Within r²SCAN, an O atom (bonded to 1 In, 1 Ga and 1 Zn; 2.63 Å from the defect) at interstitial H (charge -1; as a hydroxyl; nearest metals Ga at 2.4 Å, In at 2.6 Å, Zn at 2.9 Å, Ga at 3.1 Å and Ga at 3.3 Å) in a-InGaZnO (In:Ga:Zn = 1:1:2) (remark: such values missed their lab check; a learned potential made the glass; metals trap two of the electrons, and in HSE06 such forms are almost never as stable as charge +1; includes a lasting rearrangement of the glass) is found to have a ¹⁷O NMR quadrupolar coupling parameter C_Q of 5.97 MHz and an electric field gradient asymmetry parameter of 0.22.
Within ωB97M-V/C-PCM//B3LYP-D4, AcOOH-mediated oxidation of the silicon model compound SiHF2–SiH3 at its Si–Si bond in water (1 M etchant, +3 explicit H2O, multi-step oxidation) (remark: this method missed its lab check) is found to have a G_rel of the reactant complex (RC) at 25 °C, with the infinitely separated reactants set to zero of 24.7 kJ mol⁻¹, a free energy ΔG of the reaction intermediate referenced to infinitely separated reactants (adduct, 25 °C) of 50.4 kJ mol⁻¹, a Gibbs energy of the second transition state relative to the separated reactants (2 Si-O bonds form, Si-Si breaks and O-O breaks, 25 °C) of 75.6 kJ/mol and a ΔG(separated reactants → product complex) at 25 °C of -526.5 kJ mol⁻¹.
The reaction Co* + CO(g) → Co(CO)* at the added Co atom (originally bonded to 4 Cl) on CoCl2(10-14) carrying one additional CoCl2 formula unit (1.49 nm^2 surface supercell) was studied in RPBE//r2SCAN+rVV10 (remark: not checked against measurements; its electronic state is in doubt), where its reaction energy of the ligand uptake step equals -0.97 eV.
PEt3 adsorbed on α-cristobalite SiO2(101) with 4.9 single silanols per nm² (molecular adsorption, coverage 0.61 nm⁻²) was studied in ωB97M-V//r2SCAN+rVV10 (remark: the same calculation in r2SCAN+rVV10 missed its lab check), where its energy of adsorption, negative when adsorption is favorable equals -0.83 eV.
Within B3LYP-D4/C-PCM, the aqueous cleavage of the Si-N bond of SiF3-NHSiH3 (a cluster model of silicon nitride) by HF with acetic acid (3 further explicit waters, etchant at 1 mol/L, its parts already together, associative path) (remark: this method missed its lab check; ωB97M-V's Si-N barriers are far below those from measured etch rates) is found to have a ΔG(lower → upper point) at T = 25 °C using the barrier-determining pair from ωB97M-V of 43.6 kJ mol⁻¹.
Within transition-state theory on rev-vdW-DF2//r2SCAN+rVV10, the reaction Ru(C6H6)(chd·H)* + H2 → Ru(chd·H)(H2)* + C6H6 (with the co-reactant's H-H bond parted) on amorphous Si3N4 with 4.3 NH2 and 4.3 NH per nm², carrying the product of N-H* + Ru(C6H6)(chd) → N-Ru(C6H6)(chd·H)* (A = 1.16 nm², P = 10 Pa) (remark: not checked against measurements; its edge-sharing tetrahedra may be unusually reactive; one patch of a glass that a learned potential made; the precursor's own reaction is doubtful; the slab has a lower form) is found to have a −kB d ln k_des/d(1/T) of the gaseous product at 250 °C of 0.75 eV and a common logarithm of k_des in s⁻¹ for the volatile product at 250 °C of 9.1.
Within r²SCAN, Be-substituted Pbca ZrO2 (antipolar orthorhombic), Be/(all cations) = 9.38%, compensating O vacancy site fraction = 4.69% (no applied stress, one SQS realization with cell contents Zr29Be3O61) (remark: not checked against measurements; a more distorted form of the stress-free polar phase is lower) is found to have an energy relative to the polar o-phase (Pca2_1) of -24.3 meV per formula unit.
Within HSE06, the gold interstitial (Au_i) in 2H-molybdenum disulphide (μi = μi(pure element) for every species) (remark: a lower state may be missing; not checked against measurements) is found to have a ΔHf (EF = E_VBM + Eg/2) of 2.64 eV, a most stable charge state with the Fermi level at midgap of 1 e, a defect formation energy at the valence band maximum (q = +1) of 1.92 eV and a defect formation energy at the valence band maximum (q = -1) of 4.49 eV.
An O atom (bonded to 3 In and 1 Zn; 3.42 Å from the defect) at an O vacancy holding one H (charge +1; as H on metal; the missing O was bonded to 2 In and 1 Ga; nearest metals Ga at 1.9 Å, In at 2.0 Å, In at 2.4 Å, Ga at 3.3 Å and Zn at 3.4 Å) in a-InGaZnO4 cooled at a rate of 3 × 10¹² K/s was studied in r²SCAN (remark: such values missed their lab check; a learned potential made the glass), where its ¹⁷O NMR quadrupolar coupling parameter C_Q equals 2.65 MHz and its electric field gradient asymmetry parameter equals 0.85.
A copper vacancy defect (Vac_Cu) in Cu3Al (space group No. 59) (Cu(2b) site, setting with a < b) was studied in PBEsol + dilute-defect thermodynamics (remark: not checked against measurements), where its effective defect formation energy in the stoichiometric compound at low temperature equals 1.03 eV.
Within LAK on r2SCAN geometries, an O atom (bonded to 1 Ga and 2 Zn; 3.82 Å from the defect) at an O vacancy (charge +2; the missing O was bonded to 3 In; nearest metals In at 2.2 Å, In at 2.5 Å, Ga at 2.7 Å, Zn at 2.7 Å and Zn at 2.8 Å) in a-InGaZnO (In:Ga:Zn = 2:1:1) (remark: such values missed their lab check; a learned potential made the glass; includes a lasting rearrangement of the glass) is found to have a ¹⁷O NMR quadrupolar coupling parameter C_Q of 4.45 MHz.
gaseous CH2Cl2 (name: dichloromethane) was studied in B2GP-PLYP-D3(BJ)//ωB97X-D3(BJ) (remark: not checked against measurements), where its adiabatic electron affinity (anion is a weakly bound complex of fragments) equals 0.64 eV and its vertical electron detachment energy of the weakly bound anionic fragment complex equals 3.94 eV.
the elementary step CH3N(CH2)CHCN(CH3)CH3* + O* → CH3N(CH)CHCN(CH3)CH3* + OH* on Co(0001) was studied in RPBE//rev-vdW-DF2 (remark: not checked against measurements), where its ΔE_rxn (species adsorbed separately) equals 0.20 eV.
B on Si's site next to F on C's site in 4H-SiC (space group P63mc) (4H polytype, charge 0, on the C site with 4 Si at 1.89 Å and the Si site with 4 C at 1.89 to 1.90 Å, atom: B with 3 C at 1.64 to 1.66 Å, part of the defect) was studied in r2SCAN ΔSCF (remark: such values missed their lab check, which had only other elements), where its B 1s binding energy minus that of boron substituting for silicon in charge state -1 equals 0.98 eV, its initial-state contribution to the B 1s core-level shift relative to substitutional B on the Si site in charge state -1 equals 1.01 eV and its final-state contribution to the B 1s core-level shift relative to B on the Si site in charge state -1 equals -0.03 eV.
the gas-phase reaction MoCl3(NMe2)2 → MoCl3(NMe2) + NMe2 was studied in a collision-limit estimate on CCSD(T)//PBE0-D3(BJ) (remark: not checked against measurements), where its log10 of an upper bound on the high-pressure rate constant in s⁻¹ at 200 °C equals -3.6, its log10 of an upper bound on the high-pressure rate constant in s⁻¹ at 300 °C equals 0.4 and its log10 of an upper bound on the high-pressure rate constant in s⁻¹ at 400 °C equals 3.2.
Within optB88-vdW//rev-vdW-DF2, the reaction 3 Mo(PF3)6(g) + SiCl4(g) + 2 H2(g) → Mo3Si(s) + 18 PF3(g) + 4 HCl(g) (remark: this method missed its lab check, putting depositions too far uphill) is found to have an electronic energy change of the reaction, ΔE of 11.53 eV, a Gibbs free energy change at 200 °C for gaseous reactants and products each at 1 bar of -2.43 eV, a Gibbs free energy change at 300 °C for gaseous reactants and products each at 1 bar of -5.08 eV and a Gibbs free energy change at 400 °C for gaseous reactants and products each at 1 bar of -7.66 eV.
Within r2SCAN+rVV10, the etch step (*Ge)2(*GeH)GeH + H2O(g) → (*Ge)2GeH(OH) + *GeH2 (H2O breaking the Ge-Ge dimer bond) on H-terminated Ge(100)-(2×1) (one H per dimer atom) (supercell cross-section 1.28 nm²) is found to have a ΔZPE‡ (relative to the adsorbed state) of -0.02 eV, a ΔZPE (separated reactants → TS) of 0.04 eV, a zero-point vibrational energy (ZPVE) correction to the pre-reaction adsorption energy of 0.06 eV and a ZPE correction to ΔE_rxn (product relative to separated reactants) of -0.02 eV.
the gas-phase dissociative ionization e⁻ + Co(CO)2(NO)(NCMe) → Co(CO)2(NO)⁺ + MeCN + 2 e⁻ (NCMe: acetonitrile) was studied in ωB97M-V//ωB97X-D3(BJ) (remark: not checked against measurements; spin-contaminated), where its thermodynamic energy threshold E_thr at 0 K equals 8.14 eV.
Within r2SCAN+rVV10//rev-vdW-DF2, the reaction Nb(CH3)3Cl2* + H* → Nb(CH3)2Cl2* + CH4* on Si-terminated NbSi2(10-12) (remark: this method puts whole depositions too far uphill; the surface itself rearranges) is found to have a ΔE_rxn (species adsorbed separately) of -1.14 eV.
Within scalar-relativistic MP2, the carbon–iodine neutral-atom pair in isolation (lowest state found, E(AB) − E(A) − E(B)) (remark: not checked against measurements; less sure, as one determinant describes the pair poorly; the basis may hold a barely bound electron too tightly) is found to have an interaction potential at an internuclear distance of 0.15 Å of 10407.5 eV.
Within scalar-relativistic MP2, an isolated pair of neutral S and Pt atoms (lowest electronic state found, relative to the separate atoms) (remark: not checked against measurements) is found to have an interaction potential at an internuclear distance of 0.45 Å of 2409.4 eV, an interaction potential at an internuclear distance of 0.5 Å of 1737.5 eV, an interaction potential at an internuclear distance of 0.6 Å of 963.5 eV, an interaction potential at an internuclear distance of 0.7 Å of 570.1 eV, an interaction potential at an internuclear distance of 0.8 Å of 346.5 eV and an interaction potential at an internuclear distance of 0.9 Å of 210.0 eV.
bond scission in MoO2* yielding MoO* + O* on hexagonal MoSi2(10-11) terminated by Si atoms was studied in r2SCAN+rVV10//rev-vdW-DF2 (remark: this method puts whole depositions too far uphill), where its ΔE_rxn (species adsorbed separately) equals 0.33 eV.
Within HSE06, an O vacancy near the interface of amorphous HfO2 on amorphous Al2O3 (0.3 Å into the amorphous Al2O3 from interface 2, at a site bonded to 1 Al + 2 Hf) (remark: one site in one model; one charge is only metastable; the glass itself may hold the carrier; the defect moves or rebonds away from this site; not converged with the cell's size; a lower structure may be missing; this method missed its lab check; includes rebonding) is found to have a vertical defect level above the valence band edge of amorphous HfO2, charge state +1 to +2 of 1.56 eV and a ΔQ between the relaxed geometries of charge states +2 and +1 of 17.8 amu^½ Å.
Within rev-vdW-DF2, AlH2I adsorbed on the Al-terminated (110) surface of γ-TiAl (remark: this method missed its lab check on binding energies; a bond is so stretched that an adsorbate may be little more than its pieces) is found to have a Gibbs free energy change on adsorption (harmonic) at 200 °C and 10 Pa of -0.90 eV, a Gibbs free energy change on adsorption (harmonic) at 300 °C and 10 Pa of -0.63 eV and a Gibbs free energy change on adsorption (harmonic) at 400 °C and 10 Pa of -0.37 eV.